First-principles data

Hf-on-Zn substitutional defect near the amorphous HfO2/amorphous InGaZn4O7 heterointerface (4-coordinated site (all O) in amorphous InGaZn4O7, 7.0 Å away from interface 1) was studied in HISS (remark: one site in one model; shallow levels aren't counted), where its most stable charge state over the full E_F range of the a-InGaZn4O7 bandgap equals 2 e.